Computed values

r2SCAN+rVV10 run on single Ta adatom on the Pt(111) surface, no reaction with the surface (remark: this method missed its lab check; the program warned about an electronic state) finished: energy released on adsorbing a free atom from vacuum (positive if exothermic) = 8.31 eV
r2SCAN+rVV10 run on a bilayer of H-MoSTe (S-Mo-Te from the bottom) on H-MoSTe (Te-Mo-S from the bottom) sliding from AbA BcB to AbA CaC stacking, sites lettered from the bottom, anions in capitals (remark: not checked against measurements) finished: lattice constant (fixed at the monolayer value) = 3.350 Å, magnitude of the electrostatic potential step across a lone H-MoSTe layer on this lattice = 1.521 V, change in the potential step ΔV = V(vacuum above) − V(vacuum below) = 160.7 mV, switchable vertical polarization in 2D (half the absolute difference in areal dipole density between the two states) = 0.712 pC/m, energy per unit area required to separate the layers = 22.26 meV/Å^2, potential energy barrier for sliding one layer over the other = 17.85 meV per unit cell
PBE0-D3(BJ) on r2SCAN+rVV10 geometries run on amorphous Nb2O5 network, reaction Nb-O + HBr → Nb-Br + H-O of one molecule with one Nb-O bond, at one 2.15 Å bond selected for low product energy, attacked Nb coordinated by 6 O, leaving O by 3 Nb, Nb–O–Nb angles of 100° and 103° to the breaking bond (remark: a learned potential made the glass) finished: calculated band gap at Γ of the host cell before the molecule is added = 4.87 eV
PBEsol ΔSCF on HSE06 geometries run on SiO2-capped Si0.75Ge0.25(110) pseudomorphically strained to silicon, O atom (bonded to 2 Si at 1.62 Å with an angle of 132°; 3.3 Å from the defect's centre; 2.4 Å into the amorphous SiO2 from the interface) at a Si dangling bond (backed by three Si, a centre of the Pb family) with added F (charge 0; 0.1 Å into the Si0.75Ge0.25 from the interface) in a stack (remark: atoms' shifts narrowly missed their lab check; one small model of the interface) finished: O 1s BE shift (reference: mean peak position inside the amorphous SiO2, defect absent) = -0.36 eV, O 1s ΔBE (initial-state part, ref. mean BE inside a-SiO2 without the defect) = -0.11 eV, final-state term in ΔEB(O 1s), taking the interior mean of the defect-free amorphous SiO2 as zero = -0.25 eV
rev-vdW-DF2 run on loss of one Cl atom from adsorbed RhCl(CO)2 to the Rh(111) surface, leaving Rh(CO)2* and Cl*, at an aluminum precoverage of 11.9 atoms per nm², surface cell area 1.01 nm² (remark: this method missed its lab check on clean surfaces' barriers; a bond is so stretched that an adsorbate may be little more than its pieces; an adsorbed state may be short-lived; it may split as it lands; the search may have missed a lower arrangement of the layer) finished: energy barrier for the surface reaction from the adsorbed initial state = 0.05 eV
HSE06 ΔSCF on r2SCAN+rVV10 geometries run on amorphous Al2O3 with 7.2 OH per nm², Hf atom (bonded to 4 O, and to 3 O of the surface) of intact adsorbed Hf(OiPr)4, coverage 0.45 per nm² (remark: its lab check passed, but had no case like this; one small patch, and a learned potential made the glass; the surface is metastable, as it has a lower form; its calibration, in a metal, may not carry over; less sure for a transition metal in a compound) finished: Hf 4f7/2 binding energy (referenced to the vacuum level of the adsorbate-free surface, calibrated to one measured line) = 21.29 eV
r2SCAN ΔSCF run on amorphous InZnO_x (In/Zn = 2/1), O atom (neighbours Zn at 1.90 Å (which has 4 O), Zn at 2.08 Å (4 O), In at 2.17 Å (5 O), In at 2.47 Å (5 O); 2.8 Å from the defect) at interstitial H (charge -1; as H on metal; nearest metals In at 1.9 Å, In at 2.0 Å, Zn at 2.9 Å, In at 3.1 Å and In at 3.1 Å) (remark: not checked against measurements; a learned potential made the glass; usually not the lowest form at this charge; without the cell's charged background, about 0.2 eV higher per unit of positive charge) finished: O 1s binding energy relative to the average for oxygen in the defect-free film = -0.69 eV
HSE06 hybrid DFT run on interstitial O near the interface of amorphous HfO2 on amorphous Al2O3, 1.8 Å into the amorphous HfO2 from interface 1, bonded to 2 Al + 1 O at charge +2, bonded to 4 Al at charge -2 (remark: one site in one model; a metastable level; not converged with the cell's size; its depth differs with its charge; this method missed its lab check; includes rebonding) finished: charge transition level above the a-HfO2 VBM for -1 → -2, at the fixed geometry of the initial charge state = 3.27 eV, energy gained by relaxing the defect in charge state -2 from the geometry of charge state -1 = 2.01 eV, ΔQ (-1/-2) = 24.4 amu^½ Å
HISS run on near-interface V_N, SiO2 on the polar faces of Al0.25Ga0.75N, 5.9 Å into the Al0.25Ga0.75N from interface 2, the N face, (000-1), of Al0.25Ga0.75N against SiO2, total charge +1, reaction: the N vacancy + H2 → 2 H on its cations (remark: one path at one site in one model; the H2 is bound to the site; not checked against measurements) finished: backward barrier = 2.46 eV
TASK on r2SCAN geometries run on F-43m InAs host with titanium incorporated at 3.12% of the indium lattice positions (5.6×10²⁰ cm⁻³), neutral-dopant supercell, cell held at the pristine r2SCAN+rVV10 lattice, point symmetry -42m at the site, spin-orbit coupling omitted (remark: not checked against measurements; another form is close in energy, and other methods may prefer it; one dopant per cell can't show mixed charge states) finished: host-band free-carrier density normalised to the dopant density = 0.00
ωB97X-D3(BJ) run on product complex of Al(N(CH3)2)3 + Si2H6 → Al(N(CH3)2)2(SiH3) + SiH3N(CH3)2 (gas-phase silylation), singlet state finished: Al–N separation for the bond that undergoes scission in the reaction = 1.99 Å, MBO of the Al–N bond that breaks in the reaction = 0.58, Si···Si separation for the bond broken by the reaction = 4.21 Å, Mayer BO for the Si-Si bond that undergoes cleavage = 0.00, r_Al–Si (bond formed during the reaction) = 2.44 Å, aluminum-silicon bond order from Mayer analysis for the bond that the reaction forms = 0.98
binary-encounter-Bethe (BEB) theory on Hartree-Fock orbitals with an ωB97M-V threshold run on gaseous AsOCl3, name: trichlorooxoarsenic (remark: this method missed its lab check) finished: maximum total electron-impact ionization cross section = 12.7 Å²
r2SCAN ΔSCF on r2SCAN+rVV10 geometries run on bare anatase-phase TiO2 (101) substrate, C atom (bonded to 3 H and N; one of 2 alike) of intact adsorbed HNMe2, adsorption density 0.86 nm⁻² finished: C 1s binding energy (referenced to the vacuum level of the adsorbate-free surface, calibrated to one measured line) = 291.37 eV
HSE06 hybrid DFT run on Pca2₁ Hf0.5Zr0.5O2 with 12.5% Y on cation sites and 6.25% F on anion sites, σ = 0, Hf14Zr14Y4O60F4 SQS (one configuration), monodomain, direction 1 = longest axis, direction 3 = +P defined from the fluorite structure (remark: not checked against measurements) finished: piezoelectric tensor element e33 = -1.18 C m⁻², piezoelectric tensor element e31 = -1.72 C m⁻², piezoelectric tensor element e32 = -1.36 C m⁻², piezoelectric tensor element e15 = -0.29 C m⁻², piezoelectric tensor element e24 = 0.52 C m⁻²
HSE06-D3(BJ)//r2SCAN+rVV10 run on amorphous SiO2 with 1.4 free OH per nm², etch step (*O)3Si(OH) + H2O(g) → (*O)2Si(OH)2 + *OH (H2O breaking the Si-O back bond, with a neighbouring group of the surface as the proton's relay), at the Si that starts bonded to O at 1.62, O at 1.63, O at 1.65 and O at 1.66 Å, whose 1.63 Å bond breaks, 1.45 nm² cell (remark: one patch of a glass that a learned potential made; one site of one small amorphous model; the surface is metastable, as it has a lower form) finished: calculated initial thin-slab band gap including surface states = 6.90 eV, slab HOMO energy vs. vacuum before the reaction step = -8.95 eV, E_LUMO − E_vac of the slab before reaction = -2.05 eV
optB88-vdW//rev-vdW-DF2 run on AlClI* → AlI* + Cl* on η2-CuAl(001) (Al/Cu-terminated, axis convention b < c < a) (remark: this method puts whole depositions too far uphill) finished: reaction energy E_rxn, non-interacting separate adsorbates = -0.11 eV
HSE06 ΔSCF run on SiO2/Si(111), Si atom (bonded to 1 F at 1.61 Å, 2 O at 1.63 Å and 1 Si at 2.32 Å; bonded to the added F; 1.3 Å into the amorphous SiO2 from the interface) at a Si dangling bond (backed by two O and one Si) with added F (charge 0; 1.6 Å into the amorphous SiO2 from the interface) in a stack (remark: atoms' shifts narrowly missed their lab check; one small model of the interface; the frozen core made Si's shifts 12% too large in test molecules; includes this model's interface dipole) finished: Si 2p core-level binding-energy shift ΔEB from the average peak position inside the pristine silicon = 3.09 eV
r2SCAN + T-matrix run on wurtzite aluminum nitride, O_i, defect charge of -2 (remark: not checked against measurements; the defect's scattering is probably a little low; a charged defect's resonance can depend on the cell's size) finished: minimum resonant phonon-scattering frequency, sharp or broad, from the phase shifts δ(ω) = 4.9 THz
DFT (PBEsol) run on polar Pca2₁ ZrO2 with cation-site fractions of 12.5% Sc and 6.25% Mo, σ = 0, Zr26Sc4Mo2O64 SQS (one configuration), monodomain, direction 1 = longest axis, direction 3 = +P defined from the fluorite structure (remark: not checked against measurements) finished: thin-film piezoelectric coefficient d33,f along c, substrate-clamped = -5.46 pm/V
optB86b-vdW on r2SCAN geometries run on NbSi2 in P6222, Be migration by the interstitial mechanism (remark: not checked against measurements) finished: migration energy along [100] = 1.67 eV, activation energy for migration in three dimensions = 1.99 eV, solution energy at the highest saddle point, relative to bulk Be = 2.92 eV
r2SCAN meta-GGA run on cubic Al3Sc (scandium trialuminide) in Pm-3m, L1_2 ordered cubic structure, compression along [111] under uniaxial stress (other components relaxed) (remark: past the first instability in r2SCAN) finished: σ_true (compression positive) at compressive strain ε = 14% = 36.0 GPa, σ_true (compression positive) at compressive strain ε = 16% = 40.1 GPa, σ_true (compression positive) at compressive strain ε = 18% = 43.2 GPa, σ_true (compression positive) at compressive strain ε = 19% = 44.6 GPa, σ_true (compression positive) at compressive strain ε = 20% = 44.2 GPa, σ_true (compression positive) at compressive strain ε = 22% = 36.9 GPa
harmonic transition-state theory on RPBE//rev-vdW-DF2 run on reaction Ru(hfac)2(CO)2* → Ru(CF3C(O)CC(CF3)O)(hfac)(CO)2* + H* on Ru(0001) precovered with 5.0 O per nm², 1.59 nm² cell, hfac: hexafluoroacetylacetonate (remark: the barrier may be too high, as the path starts above the reactants' lowest state; may be too fast, as any rise to the separated fragments isn't counted; the reactant is unbound in this method, so this means little) finished: decadic logarithm of the forward rate coefficient in s⁻¹ at 200 °C = -11.5, decadic logarithm of the forward rate coefficient in s⁻¹ at 300 °C = -7.4, decadic logarithm of the forward rate coefficient in s⁻¹ at 400 °C = -4.4
PBEsol on rescaled r2SCAN geometries run on TiSi in Pnma, free-standing 1.06 nm diameter [001] nanowire, 30 atoms per repeat, as Ti15Si15 finished: electronic density of states at the Fermi energy, N(EF) = 0.923 states/(eV atom)
r2SCAN on r2SCAN+rVV10 geometries run on clean monoclinic HfO2(001) surface, reacted Si(OEt)4 (split into C6H15O3Si (on Hf and O) and C2H5O (on Hf)), adsorption density 0.95 nm⁻² (remark: the surface is metastable, as it has a lower form; other products may be lower) finished: ΔE_vac (adsorbate-covered minus adsorbate-free surface) = -1.59 eV